Computed values

[r2SCAN + dilute-defect thermodynamics] CaSi (calcium monosilicide) (Cmcm, orthorhombic), Si-rich by 0.2 at.% (remark: this method missed its lab check on diffusion in compounds; uses lower magnetic states in which it wasn't relaxed): effective activation energy of Ca vacancy diffusion along the c axis at 300 °C (formation + migration) = 1.48 eV, effective activation energy of Si vacancy diffusion along the c axis at 300 °C (formation + migration) = 3.25 eV, effective activation energy for diffusion along c via the Ca antisite-vacancy pair at 300 °C (formation + migration) = 8.96 eV, effective diffusion activation energy parallel to c at 300 °C, divacancy mechanism, including formation and migration terms = 3.49 eV, effective activation energy of Ca interstitial diffusion along the c axis at 300 °C (formation + migration) = 6.28 eV
[r2SCAN + dilute-defect thermodynamics] CaSi2 (calcium disilicide) (R-3m, rhombohedral), Si-rich by 0.2 at.% (remark: this method missed its lab check on diffusion in compounds; a lower path may exist): effective activation energy of Ca vacancy diffusion along the c axis at 300 °C (formation + migration) = 5.44 eV, effective activation energy of Si vacancy diffusion along the c axis at 300 °C (formation + migration) = 6.69 eV, effective diffusion activation energy parallel to c at 300 °C, divacancy mechanism, including formation and migration terms = 4.72 eV, effective activation energy of Ca interstitial diffusion along the c axis at 300 °C (formation + migration) = 7.98 eV